Simulation summary

| Crystal | Space group | System | Theory | Result |
|---|---|---|---|---|
| Al2C4Hf5Nb | P3m1 | using the Ti5NbAl2C4 cell parameters | DFT (PBEsol) | mean NN distance 2.243 angstrom; average first-shell bond length around the Hf site 2.182 angstrom |
| NiV5 | P6_3/mmc | using the Ta5Ni cell parameters | DFT (PBEsol) | mean NN distance 2.679 angstrom; average first-shell bond length around the V site 2.967 angstrom |
| Ba3IrO6 | C2/m | +2.4% (010) biaxial strain, out-of-plane dimension fixed | HSE06 hybrid DFT | mean NN distance 2.158 angstrom; shortest Ir–X distance (X in the first shell) 1.944 angstrom; maximum first-shell bond length around iridium 1.948 angstrom |
| Ta8W | I4/mmm | +3.6% shear strain between [100] and [001] | r2SCAN meta-GGA | mean NN distance 2.788 angstrom; shortest Ta–X distance (X in the first shell) 2.773 angstrom; maximum first-shell bond length around tantalum 3.333 angstrom |
| FeInRh2 | P4/mmm | spiral order, spins rotating in 120° steps | DFT (PBEsol) | mean NN distance 2.672 angstrom |
| tetradymite-type Sb2SeTe2 | - | -3% (11-20) biaxial strain, out-of-plane dimension fixed | r²SCAN+D3(BJ) | mean NN distance 2.941 angstrom; shortest Te–X distance (X in the first shell) 2.939 angstrom; maximum first-shell bond length around tellurium 2.961 angstrom |
| CdN2Si | I-42d | +2.4% (001) biaxial strain, out-of-plane dimension fixed | HSE06 hybrid DFT | mean NN distance 1.909 angstrom; shortest Cd–X distance (X in the first shell) 2.331 angstrom; maximum first-shell bond length around cadmium 2.331 angstrom |
| TaS2 | R-3m | +1.5% shear strain between [11-20] and [0001] | r²SCAN+D3(BJ) | mean NN distance 2.465 angstrom; shortest Ta–X distance (X in the first shell) 2.465 angstrom; maximum first-shell bond length around tantalum 2.465 angstrom |
| Fe4Co4N | I4/mmm | +2.4% shear strain between [110] and [001] | DFT (PBEsol) | mean NN distance 1.995 angstrom; shortest Co–X distance (X in the first shell) 1.837 angstrom; maximum first-shell bond length around cobalt 3.166 angstrom |
| Fe6ZrGe4 | R-3m | spins 120° order | DFT (PBEsol) | mean NN distance 2.448 angstrom |
| AuCo2Sn2 | Pmma | using the CuCo2Sn2 cell parameters | DFT (PBEsol) | mean NN distance 2.517 angstrom; average Au-site bond length (12 nearest neighbors) 2.770 angstrom |
| NbSe5Te3Zr3 | P3m1 | using the NbMo3Se5Te3 cell parameters | r²SCAN+D3(BJ) | mean NN distance 2.668 angstrom; average Zr-site bond length (6 nearest neighbors) 2.717 angstrom |
| Ba3CrO9Ta2 | P-3m1 | under uniaxial strain of +2% in the [0001] direction, other dimensions fixed | r2SCAN meta-GGA | mean NN distance 2.184 angstrom; shortest Cr–X distance (X in the first shell) 2.056 angstrom; maximum first-shell bond length around chromium 2.056 angstrom |
| Mg2Pb2P3As | C2 | on the lattice of Mg2Sn2P3As | HSE06 hybrid DFT | mean NN distance 2.525 angstrom; average Pb-site bond length (4 nearest neighbors) 2.588 angstrom |
| Co3PdTe8 | C2/m | +1.6% uniaxial strain along [010], other dimensions held | r2SCAN meta-GGA | mean NN distance 2.566 angstrom; shortest Co–X distance (X in the first shell) 2.547 angstrom; maximum first-shell bond length around cobalt 2.584 angstrom |
| NbNi2 | Fd-3m | +1.6% (001) biaxial strain, out-of-plane dimension fixed | r2SCAN meta-GGA | mean NN distance 2.532 angstrom; shortest Ni–X distance (X in the first shell) 2.399 angstrom; maximum first-shell bond length around nickel 2.418 angstrom |
| ZrNCl | P4/nmm | on the lattice of UNCl | DFT (PBEsol) | mean NN distance 2.462 angstrom; average Zr-site bond length (4 nearest neighbors) 2.137 angstrom |
| As2BGa | Cm | using the AlBAs2 cell parameters | r2SCAN meta-GGA | mean NN distance 2.198 angstrom; average Ga-site bond length (4 nearest neighbors) 2.395 angstrom |
| BGa2In3P6 | P3m1 | using the In3Ga2BAs6 cell parameters | r2SCAN meta-GGA | mean NN distance 2.408 angstrom; average first-shell bond length around the P site 2.498 angstrom |
| O4SnV | I4_1md | spiral order, spins rotating in 90° steps | DFT (PBEsol) | mean NN distance 1.939 angstrom |
| FeOPdTe | Pmmn | ↑↓↑↓ spin order | DFT (PBEsol) | mean NN distance 2.328 angstrom |
| Ba2FeTaO6 | P4/mmm | on the lattice of Sr2FeTaO6 | r2SCAN meta-GGA | mean NN distance 2.116 angstrom; average Ba-site bond length (12 nearest neighbors) 2.828 angstrom |
| ordered GeS0.5Te1.5 | P-3m1 | using the Hf2STe3 cell parameters | rev-vdW-DF2 | mean NN distance 2.721 angstrom; average Ge-site bond length (6 nearest neighbors) 2.767 angstrom |
| cinnabar (mercuric sulfide) | - | sheared by +3% between the [1-100] and [11-20] axes | HSE06+D3 | mean NN distance 2.365 angstrom; shortest Hg–X distance (X in the first shell) 2.365 angstrom; maximum first-shell bond length around mercury 2.367 angstrom |
| RuSi | P21/c | on the lattice of FeSi | r2SCAN meta-GGA | mean NN distance 2.274 angstrom; average Ru-site bond length (13 nearest neighbors) 2.537 angstrom |
| Ni2B (dinickel boride) | I4/mcm | sheared by +2.25% between the [001] and [100] axes | r2SCAN meta-GGA | mean NN distance 2.096 angstrom; shortest B–X distance (X in the first shell) 2.096 angstrom; maximum first-shell bond length around boron 2.130 angstrom |
| AuIn | Pnma | under uniaxial strain of +3.6% in the [100] direction, other dimensions fixed | r2SCAN meta-GGA | mean NN distance 2.841 angstrom; shortest Au–X distance (X in the first shell) 2.841 angstrom; maximum first-shell bond length around gold 2.978 angstrom |
| PbTe2Zn | P3m1 | using the HgZnTe2 cell parameters | HSE06 hybrid DFT | mean NN distance 2.726 angstrom; average Pb-site bond length (4 nearest neighbors) 2.954 angstrom |
| CoMg2Zn3 | R-3m | sheared by +3.6% between the [11-20] and [1-100] axes | r2SCAN meta-GGA | mean NN distance 2.609 angstrom; shortest Co–X distance (X in the first shell) 2.487 angstrom; maximum first-shell bond length around cobalt 2.513 angstrom |
| BrI3La2O4Y2 | I4mm | using the La2Bi2O4I3Br cell parameters | HSE06+D3 | mean NN distance 2.659 angstrom; average Y-site bond length (4 nearest neighbors) 2.266 angstrom |
| Cu4Si | I4/m | under uniaxial strain of +1% in the [110] direction, other dimensions fixed | r2SCAN meta-GGA | mean NN distance 2.481 angstrom; shortest Cu–X distance (X in the first shell) 2.473 angstrom; maximum first-shell bond length around copper 2.577 angstrom |
| Mg2O3Ta | Immm | using the Mg2VO3 cell parameters | r2SCAN meta-GGA | mean NN distance 2.034 angstrom; average Ta-site bond length (6 nearest neighbors) 2.211 angstrom |